| compound | system | theory | remark | result |
|---|---|---|---|---|
| gaseous RuF(CO)3⁻ | singlet, anion of: tricarbonylfluororuthenium | ωB97X-D3(BJ) | - | internuclear separation R(Ru–F) 2.013 Å; center-to-ligand d_min(Ru–C) 1.822 Å; maximum Ru–C distance (central atom to ligand) 1.896 Å; minimum bond angle θ(C–Ru–C) 88 degrees; maximum bond angle θ(C-Ru-C) 139 degrees; narrowest C–Ru–F angle 96 degrees |
| gas-phase reaction Ru(C2H5)Cp(CO)2 + SiF(OSiH3)3 → RuCpF(CO)2 + Si(OSiH3)3(CH2CH3) | second reactant: a molecular model of a fluoride; surface modeled: silica | ωB97X-D3(BJ) | - | Ru-F bond length in the first product (bond formed by the reaction) 2.00 Å; Mayer bond order of the first product's new ruthenium–fluorine bond 0.72; Hirshfeld charge of Ru in the first product 0.38 e; length of the newly formed Si–C bond in the second product 1.84 Å; Mayer's bond order for the new silicon-carbon bond in the second-listed product 1.16; Hirshfeld charge q(Si) at the reaction site of product 2 0.56 e |
| exit-channel complex of the protolysis RuOF4(g) + N2H4(g) → RuO(NH2NH)F3(g) + HF(g) | in the singlet electronic state | ωB97X-D3(BJ) | spin-contaminated | r_Ru–F (bond cleaved in the reaction) 3.53 Å; Mayer bond order (MBO) of the Ru–F bond cleaved during the reaction 0.00; r_H–N (bond cleaved in the reaction) 2.60 Å; Mayer bond order (MBO) of the H–N bond cleaved during the reaction 0.00; d(Ru–N) for the bond formed by the reaction 1.95 Å; Ru-N Mayer bond order (bond formed by the reaction) 0.75 |
| reactant adduct in the vapor-phase ligand-exchange step RuF5 + AlCl3 → RuClF4 + AlCl2F | multiplicity = 4 | ωB97X-D3(BJ) | spin-contaminated | r_Ru–F (bond cleaved in the reaction) 2.19 Å; Mayer bond order (MBO) of the Ru–F bond cleaved during the reaction 0.32; r_Al–Cl (bond cleaved in the reaction) 2.21 Å; Mayer bond order (MBO) of the Al–Cl bond cleaved during the reaction 0.81; d(Ru–Cl) for the bond formed by the reaction 4.33 Å; Ru-Cl Mayer bond order (bond formed by the reaction) 0.00 |
| RuF5 + AlH(CH3)2 → RuHF4 + Al(CH3)2F (gas-phase ligand exchange) | - | ωB97X-D3(BJ) | - | first reactant's reacting Ru–F bond length 1.83 Å; BO_Mayer(Ru–F) of the reacting bond in reactant 1 0.89; Ru partial charge in the first reactant (Hirshfeld scheme) 1.02 e; internuclear distance of the reacting Al–H bond in the second reactant 1.59 Å; MBO(Al–H) for the reacting bond in the second reactant 0.94; net atomic charge of Al in the second reactant from Hirshfeld analysis 0.55 e |
| RuF5 + SiH2Cl2 → RuClF4 + SiH2ClF (gas-phase ligand exchange) | - | ωB97X-D3(BJ) | - | first reactant's reacting Ru–F bond length 1.83 Å; BO_Mayer(Ru–F) of the reacting bond in reactant 1 0.89; Ru partial charge in the first reactant (Hirshfeld scheme) 1.02 e; internuclear distance of the reacting Si–Cl bond in the second reactant 2.04 Å; MBO(Si–Cl) for the reacting bond in the second reactant 1.18; net atomic charge of Si in the second reactant from Hirshfeld analysis 0.35 e |
| gaseous RuF3Cl | name: chlorotrifluororuthenium | ωB97X-D3(BJ) | a ground state's spin is unsure | Ru–F interatomic distance (central atom to ligand) 1.838 Å; internuclear separation R(Ru–Cl) 2.204 Å; narrowest Cl–Ru–F angle 94 degrees; maximum Cl-Ru-F angle 151 degrees; minimum bond angle θ(F–Ru–F) 92 degrees; maximum bond angle θ(F-Ru-F) 158 degrees |